Computed values

1. magnesium cadmium zinc oxide (Mg4CdZnO6) in C2/m, neutral Mg-site vacancy (site 1 of 2), vs. pure elements, 24 atoms/cell: r2SCAN+D3(BJ) energy of formation 8.7 eV
2. Ru4IrCo5 in P3m1, Cu substituting for Co (site 1 of 5), 5% Cu: r²SCAN electronic density of states near the Fermi level (within about 0.4 eV) 0.892 states/eV per atom, spin polarization ratio near the Fermi energy -31.13 %, total magnetic moment per cell 33.5 μ_B, largest on-site spin moment 1.886 μ_B
3. SrScCuSSe2 in Cmcm, (110) slab, 7.5 Å thick film: GGA-PBEsol surface energy 0.7 J/m^2
4. Pb4CdSTe4 in R-3m, (11-20) slab, 6.6 Å thick film: HSE mean distance to the closest neighbouring atom 2.858 angstrom, geometric slab thickness excluding atomic radii 4.724 angstrom, minimum nearest-neighbour distance 2.674 angstrom
5. Mg2Zn4GeO8 in I4/mmm: MACE-MPA-0 (machine-learned potential) bulk elastic modulus 142 GPa
6. Ir3Zn intermetallic in P-6m2, (11-20) slab, 4.1 Å thick film: GGA-PBEsol mean distance to the closest neighbouring atom 2.512 angstrom, geometric slab thickness excluding atomic radii 2.795 angstrom, minimum nearest-neighbour distance 2.461 angstrom
7. scandium tin oxide (Sc7SnO12) in P1, near configuration: r²SCAN (remark: doubtful: the reference from which the result counts may be unsound) E(pair) − E(isolated defects) -1.086 eV
8. Na5NpO6 in C2/m, Sr substituting for Na (site 3 of 3), 1 in 15: GGA-PBEsol substitution energy E_sub -2.5 eV
9. Zr2V3Ir intermetallic in P63/mmc, (10-10) slab, 4.4 Å thick film: r²SCAN work function φ 3.5 eV
10. HfPtAl intermetallic in P-62m, (10-10) slab, 6.1 Å thick film: r2SCAN+SOC electronic density of states near the Fermi level (within about 0.2 eV) 0.809 states/eV per atom
11. Ba3Sr3Ca intermetallic in P63/m, (0001) slab, 6.9 Å thick film: r²SCAN work function φ 2.4 eV
12. La2Pd3RuGe4 in P-4m2, neutral Ge vacancy (site 1 of 3), 30-atom cell: SOGGA11 electronic density of states near the Fermi level (within about 0.4 eV) 0.539 states/eV per atom
13. In2GaP2As in I-4m2, (100) slab, 8.2 Å thick film: PBEsol+D3(BJ) IP 5.0 eV
14. TiPt5 in Cmmm, (100) surface, 5.8 Å film: GGA-PBEsol work function φ 5.2 eV
15. C11b Cr2Al, Ti-on-Cr substitution, 1-in-18 replacement: HSE electronic density of states near the Fermi level (within about 0.4 eV) 0.451 states/eV per atom
16. TiTa5 intermetallic in P21/m: HISS electronic density of states near the Fermi level (within about 0.4 eV) 1.062 states/eV per atom